Simulation summary

At the RPBE//rev-vdW-DF2 level, HCHO(ad) → CH2(ad) + O(ad) on EtCp/Rh(111) (EtCp precoverage 1.9 × 10¹⁴ cm⁻²) (1.57 nm² cell) (remark: any barrier to entering the layer is left out) shows an energy of the transition state relative to the gas-phase reactant of 0.61 eV.
According to RPBE//rev-vdW-DF2, the reaction Ir(EtCp)(chd)* → Ir(cyclo[C(CHCH3)CHCHCHCH])(chd)* + H* on Ir(211) precovered with 7.7 NH per nm² (1.82 nm² cell, chd: 1,3-cyclohexadiene) has an energy of the transition state relative to the gas-phase reactant of 3.23 eV.
At the rev-vdW-DF2 level, NH3* → NH2* + H* on Ru(10-15) precovered with 2.2 tmm nm⁻² (1.35 nm² cell, tmm: trimethylenemethane) (remark: this method missed its lab check on clean surfaces' barriers; the layer has a lower arrangement that the search missed; counts from the reactant's rearranged layer; the top may be too high, as its layer is in a higher form than the reactant's; the search may have missed a lower arrangement of the layer; any barrier to entering the layer is left out) shows an energy of the transition state relative to the gas-phase reactant of -0.14 eV.
At the rev-vdW-DF2 level, the elementary step MoOCl3* → MoOCl2* + Cl* on Al-covered Mo(110) with 14.3 preadsorbed Al atoms per nm² (1.12 nm² cell) (remark: this method missed its lab check on clean surfaces' barriers) shows an energy of the transition state relative to the gas-phase reactant of -3.33 eV and an energy of the transition state less that on the clean surface, both relative to the gas of 1.83 eV.